| crystal | symmetry | system | theory | remark | result |
|---|---|---|---|---|---|
| low-density amorphous InGaZnO4 (4.75 g/cm³) | - | O atom (bonded to 1 In and 2 Ga; 3.62 Å from the defect) at an O vacancy (charge 0; the missing O was bonded to 3 In; nearest metals In at 1.7 Å, In at 1.9 Å, In at 2.0 Å, Zn at 3.1 Å and Zn at 3.4 Å) | HSE06 on r2SCAN geometries | such values missed their lab check; a learned potential made the glass | ¹⁷O C_Q 5.73 MHz |
| Ge | - | interstitial Ru atom, most stable configuration on the diffusion path | r2SCAN meta-GGA | this method missed its lab check | triply degenerate eigenvalue of the elastic dipole tensor (q = 0, > 0 for dilatation of the crystal) 3.8 eV |
| non-crystalline SiO2 with 4.1 surface OH groups per square nanometer | - | reaction O-H* + AlCl3 → O-AlCl2* + HCl, 1.45 nm² supercell, gas pressure 10 Pa | transition-state theory on r2SCAN+rVV10 | this method missed its lab check on sticking probabilities; one patch of a glass that a learned potential made; the slab has a lower form | log10 of the reverse rate constant in s⁻¹ at 250 °C 12.2; log10 of the reactive sticking probability at 250 °C 0.0 |
| NiSi (nickel silicide) | Pnma | structure type MnP, lattice parameters b < a < c, [100] tensile test under uniaxial stress conditions | r2SCAN meta-GGA | past the peak, where the crystal may have given way | ΔV/V_0 at 4.4% tensile strain 0.8 % |
| Zr | P63/mmc | H–vacancy complex, H neighboring 3 Zr, incl. vacancy formation, μ_H from H2(g) | r2SCAN meta-GGA | not checked against measurements | solution energy E_sol excluding zero-point energy 1.46 eV; zero-point-corrected energy of solution ΔE_sol 1.52 eV |
| amorphous InGaZnO_x (In/Ga/Zn molar ratio 2/3/1) | - | O atom (of those within 4 Å) whose 1s level changes most at an O vacancy (charge +2) | LAK on r2SCAN geometries | such values missed their lab check; a learned potential made the glass; some sites include a lasting rearrangement of the glass | 7-site mean of the magnitude of C_Q = eQV_zz/h for O-17 4.06 MHz; minimum absolute nuclear quadrupole coupling constant C_Q of oxygen-17 among 7 sites 2.85 MHz; maximum magnitude of the ¹⁷O quadrupolar coupling constant C_Q over 7 sites 5.19 MHz; 1σ spread in the magnitude of C_Q(¹⁷O) across 7 sites 0.92 MHz |
| B⁻ + N channel in DEA to gaseous BN | - | parent molecule: boron mononitride | CCSD(T)//ωB97X-D3(BJ) | not checked against measurements | reaction threshold energy from thermochemistry at 0 K 4.07 eV |
| Si | - | Sn-vacancy complex, ground-state configuration in each charge state | HSE06 hybrid DFT | the spin is unsure | lowest eigenvalue of the elastic dipole tensor in charge state 0 (positive for lattice expansion) -18.5 eV; intermediate eigenvalue of the elastic dipole tensor in charge state 0 (positive for lattice expansion) -0.8 eV; highest principal component of the elastic dipole tensor, P_max (charge state 0, positive for expansion of the host) -0.8 eV |
| isolated system of one neutral cadmium atom and one neutral indium atom | - | lowest-lying electronic state obtained | scalar-relativistic r2SCAN | - | HOMO eigenvalue at an interatomic distance of 0.8 Å -5.54 eV; HOMO eigenvalue at an interatomic distance of 0.9 Å -6.92 eV; HOMO eigenvalue at an interatomic distance of 1 Å -6.44 eV; HOMO eigenvalue at an interatomic distance of 1.1 Å -5.20 eV; HOMO eigenvalue at an interatomic distance of 1.2 Å -5.08 eV; HOMO eigenvalue at an interatomic distance of 1.3 Å -5.30 eV |
| CH3C(C)CC(CH2)CH2 adsorbed on the Ru(10-15) surface | - | - | RPBE//rev-vdW-DF2 | the same calculation in rev-vdW-DF2 missed its lab check | formation energy referenced to gas-phase CH4 and H2 7.88 eV |
| 2H-phase MoS2 (P63/mmc) with 6.25% substitution of N for S (dopant density 2.3×10²¹ cm⁻³) | - | bulk layered host at its undoped r2SCAN+rVV10 lattice constants, regularly spaced neutral dopants, without spin-orbit effects | r2SCAN on r2SCAN+rVV10 geometries | not checked against measurements; its carriers are neither clearly free nor bound | E(lowest split CBM level, doped) − E_CBM(undoped) 0.069 eV; spectral weight carried by the lowest level arising from the conduction-band-edge splitting 41 %; change in energy on doping of the second-lowest level arising from the conduction band edge splitting 0.177 eV; unfolded spectral weight of the second-lowest component of the split conduction band minimum 22 %; doping-induced conduction band edge shift ΔE_c for the third split level from the bottom 0.279 eV; spectral weight of the third-lowest level into which the conduction band edge splits 20 % |
| monoclinic HfO2 | - | O-site C adjacent to Hf-site Ca, net charge -1, oxygen site of coordination number 3, defect symmetry C1 | RPBE at r2SCAN's lattice | - | d(C–O) at the defect 1.476 angstrom |
| gas-phase dissociation TaCl4(StBu) → TaCl3(StBu) + Cl | - | - | ωB97M-V//ωB97X-D3(BJ) | not checked against measurements | bond dissociation energy D_0 3.37 eV |
| reaction NH3* + F* → NH2* + HF* on the Al/Ir-terminated IrAl(110) surface | - | - | optB88-vdW//rev-vdW-DF2 | not checked against measurements | ΔE of reaction with adsorbates at infinite separation 0.85 eV |
| chlorine incorporated in place of oxygen in the amorphous In2O3 network | - | E_F = E_C, relative to ½Cl2 and ½O2, O site with In neighbors at 2.05, 2.11, 2.20 and 2.23 Å in the pristine host | HSE06 (relaxed in HSE06) | a learned potential made the glass; not checked against measurements; one site in one model | E_f (q = +1) 2.06 eV |
| N_O in amorphous In-Zn oxide (In:Zn = 1:5) | - | on a fourfold-coordinated O site with Zn neighbors at 1.94, 1.94, 2.03 and 2.14 Å in the defect-free host | HSE06 (relaxed in HSE06) | a learned potential made the glass; not checked against measurements, and a related check on crystals missed; one site in one model | (+1/-1) CTL above the VBM 1.36 eV |
| the gas-phase reaction [TaBr5]2 → 2 TaBr5 | - | - | a collision-limit estimate on ωB97M(2)//PBE0-D3(BJ) | not checked against measurements | log10 k_∞ (s⁻¹), upper bound, 200 °C 11.4; log10 k_∞ (s⁻¹), upper bound, 300 °C 12.9 |
| MgCp2 adsorbed on bare TiN(100) | - | coverage 0.86 per nm², intact | r2SCAN+rVV10 | the program warned about an electronic state | Q_Bader(adsorbate), net -0.01 e; adsorbate-induced work function change -0.38 eV |
| wurtzite AlN with Ca on 8.33% of the cation sites and Si on 8.33% of the cation sites | - | stress-free, one quasi-random Al40Ca4Si4N48 cell | r2SCAN+rVV10 | this method missed its lab check | ε∞ (E ⊥ c) 4.35; ion-clamped dielectric constant parallel to c 4.52 |
| HF-modified wurtzite ZnO(10-10) (3.0 molecules/nm² adsorbed on the clean surface) | - | simulation cell with a 1.34 nm² cross-section parallel to the surface | r2SCAN+rVV10 | - | vacuum-level shift ΔE_vac from the unmodified surface, with the slab-interior potential as reference 1.13 eV |
| complex of one oxygen vacancy and 2 hydrogen atoms near the a-Al2O3/a-InGaZnO4 interface | - | a-InGaZnO4 side of interface 2, d = 6.6 Å | TASK | one site in one model; one charge is only metastable; the glass itself may hold the carrier; the passivant doesn't stay bonded at the defect; a nearby site is lower; a lower state of another sort isn't counted; includes a wider rearrangement of the stack; an unsure charge correction; the same calculation in HSE06 missed its lab check | (+4/+3) charge transition level above the a-InGaZnO4 VBM 3.15 eV |
| non-crystalline Al2O3 carrying 7.2 OH per nm² of surface | - | surface Al atom (bonded to 5 O, and to N of the adsorbate; 1.9 Å below the adsorbate-free surface's top heavy atom) beside intact adsorbed MeNH2, adsorbate coverage of 0.90 per nm² | r2SCAN on r2SCAN+rVV10 geometries | one small patch, and a learned potential made the glass; the surface is metastable, as it has a lower form | ground-state q_Bader(Al) 2.51 e; atoms-in-molecules (AIM) charge on Al with the core vacancy present and its charge counted 2.94 e |
| zinc-blende SiGe | F-43m | Sb on Si's site next to interstitial H, an ordered alloy, net spin 0 μB at charge +2 and 1 μB at charge +1, in a metastable form at charge +1 | HSE06 hybrid DFT | one charge is never the lowest (negative U); the pair isn't bound at some charges | (+2/+1) CTL above the VBM 0.56 eV; (+2/+1) CTL below the CBM 0.53 eV |
| clean W(110) surface | - | reaction [C2H3O2]* + MoF6 → F* + [C2H3O2]MoF5* at a full inhibitor layer of acetic acid (bound by AcOH → C2H3O2* + ½ H2; 7.4 per nm²), 1.48 nm² supercell, gas pressure 10 Pa | transition-state theory on rev-vdW-DF2//r2SCAN+rVV10 | not checked against measurements; each molecule is taken to wait as the bound ion; with estimated vibrations | log10 of the reverse rate constant in s⁻¹ at 400 °C -5.7; log10 of the reactive sticking probability at 400 °C -20.2 |